A V_O-Ta_Zr pair in m-ZrO2 (charge -1, on the O site with 4 Zr at 2.15 to 2.27 Å, atom: O with 1 Ta at 2.01 Å and 2 Zr at 2.05 to 2.10 Å, 2.0 Å from the defect) was studied in r2SCAN (remark: the vacancy's electrons may be shared out unevenly), where its ground-state partial charge on oxygen from Bader analysis equals -1.29 e and its change in O Bader charge relative to the perfect crystal equals 0.01 e.

Within harmonic transition-state theory on rev-vdW-DF2, the reaction Ru(C2H5)Cp(CO)2* + H* → RuCp(CO)2* + C2H6* on Ru(10-11) (remark: this method missed its lab check on barriers; the barrier may be far too high, as the path may not begin at the reactant's lowest pose) is found to have a 200 °C forward rate constant per site at unit coverages, log10(k/s⁻¹) of -5.7, a 300 °C forward rate constant per site at unit coverages, log10(k/s⁻¹) of -2.3, a 400 °C forward rate constant per site at unit coverages, log10(k/s⁻¹) of 0.1 and a log10 k_b (s⁻¹ per site, unit coverages) at 300 °C of -9.9.

the gas-phase ligand exchange WOF4 + BCl3 → WOClF3 + BCl2F was studied in CCSD(T)//ωB97X-D3(BJ) (remark: not checked against measurements; its basis overbinds saddles with such heavy atoms, so the barrier is probably too low), where its ΔH_TS (298 K, singlet, step 2 of 2, vs. separated reactants) equals 14.6 kJ/mol.

Within HSE06, a N_O-C_O pair in o-HfO2 (space group Pca21) (in its lowest form at each charge) (remark: its two charges lie on unlike sites or axes; not checked against measurements) is found to have a CTL (+3/+1) referenced to the valence band edge, cell volume changed hydrostatically by -1.5% of 2.881 eV, a CTL (+3/+1) referenced to the valence band edge, cell volume changed hydrostatically by +1.5% of 2.929 eV, a thermodynamic transition level ε(+3/+1) relative to the valence band maximum under -2% biaxial strain in the (001) plane of 3.102 eV, a thermodynamic transition level ε(+3/+1) relative to the valence band maximum under +2% biaxial strain in the (001) plane of 2.708 eV, a CTL (+3/+1) referenced to the valence band edge at -1% strain, uniaxial loading along [100] of 2.928 eV and a CTL (+3/+1) referenced to the valence band edge at +1% strain, uniaxial loading along [100] of 2.877 eV.

gaseous (SiMeCl2)2 (name: 1,1,2,2-tetrachloro-1,2-dimethyldisilane) was studied in binary-encounter-Bethe (BEB) theory on G0W0 levels//ωB97X-D3(BJ) (remark: not checked against measurements), where its total ionisation cross section σ_ion for 100 eV electrons equals 24.5 Å², its total ionisation cross section σ_ion for 200 eV electrons equals 18.8 Å², its total ionisation cross section σ_ion for 500 eV electrons equals 10.7 Å² and its total ionisation cross section σ_ion for 1000 eV electrons equals 6.37 Å².

Within r2SCAN ΔSCF on r2SCAN+rVV10 geometries, a C atom (bonded to 3 H and C; one of 8 alike) of intact adsorbed Hf(NEt2)4 on OH-terminated amorphous Al2O3 (7.2 OH nm⁻²) (coverage 0.45 per nm²) (remark: its lab check passed, but had no case like this; one small patch, and a learned potential made the glass; the surface is metastable, as it has a lower form; at best metastable, as a reacted form is lower) is found to have an E_B(C 1s) (adsorbate-free surface E_vac = 0, calibrated to one experimental line) of 289.09 eV.

Within rev-vdW-DF2, the reaction (Cp)* → cyclo[CCHCHCHCH]* + H* on Ni-terminated δ-Ni2Si(100) (axes b < a < c) precovered with 15.3 Si per nm² (1.05 nm² cell) (remark: this method missed its lab check on clean surfaces' barriers; the barrier may be too high, as the path starts above the reactants' lowest state) is found to have a reverse reaction barrier with respect to separately adsorbed products of 1.46 eV and a ΔE_a,app (covered − clean), with gas-phase reference states of 1.19 eV.

gaseous Hf(NMe2)3(SMe)⁻ (doublet, anion of: tris(dimethylamido)(methanethiolato)hafnium) was studied in ωB97X-D3(BJ) (remark: the ion is at best metastable), where its center-to-ligand d_min(Hf–N) equals 2.086 Å, its longest center-to-ligand Hf–N distance equals 2.104 Å, its Hf–S distance equals 2.510 Å, its smallest ∠(N–Hf–N) equals 99 deg, its ∠(N–Hf–N)_max equals 112 deg and its smallest ∠(N–Hf–S) equals 95 deg.

The band of the Si-O stretch of OH bonded to Si (mixed with the motion of the slab's own bonds; the higher in wavenumber of 2 such; 2 modes per cell) at the reacting site after the step O-HfCl3* + H2O → O-HfCl2(OH)* + HCl (earlier: HfCl4 binds at O-H and loses Cl as HCl) on Q³ α-cristobalite SiO2(101) surface (4.9 SiOH nm⁻²) (1.6 nm² cell) was studied in r2SCAN+rVV10 (remark: such values missed their lab check in r2SCAN+rVV10; the product may have lower forms), where its harmonic freq. (intensity-weighted avg.) equals 991 cm⁻¹ and its harmonic frequency with H replaced by D equals 959 cm⁻¹.

Within r2SCAN+rVV10, the reaction O(surface) + H2S(g) → S(surface) + H2O(g) on initially bare rutile TiO2(110), after replacing 1.7 O per nm² by S (1.15 nm² cell) (remark: not checked against measurements; sensitive to the slab's thickness) is found to have a mean differential reaction energy over the range from zero to this coverage of 0.68 eV and a mean differential reaction energy over the coverage step from 0.9 per nm² to this coverage of 0.68 eV.

gaseous SiFBr2I (name: dibromofluoroiodosilane) was studied in binary-encounter-Bethe (BEB) theory on G0W0 levels//ωB97X-D3(BJ) (remark: not checked against measurements), where its total ionisation cross section σ_ion for 12 eV electrons equals 0.713 Å², its total ionisation cross section σ_ion for 15 eV electrons equals 3.36 Å², its total ionisation cross section σ_ion for 20 eV electrons equals 7.46 Å², its total ionisation cross section σ_ion for 30 eV electrons equals 12.7 Å², its total ionisation cross section σ_ion for 50 eV electrons equals 16.3 Å² and its total ionisation cross section σ_ion for 70 eV electrons equals 16.7 Å².

Randomly placed Sn atoms on Al sites in NiAl (space group Pm-3m) (25.0 per 100 lattice sites, or 50% of the Al sites, atoms at rest, averaged over directions) was studied in LDA + Kubo-Greenwood on PBEsol geometries (remark: the lattice partly rebuilt itself on relaxing; a cell changed shape, which a film might not allow), where its ρ_0 equals 37.6 micro-ohm cm and its specific residual resistivity of the defects ρ_0/c equals 1.5 μΩ cm per % of sites.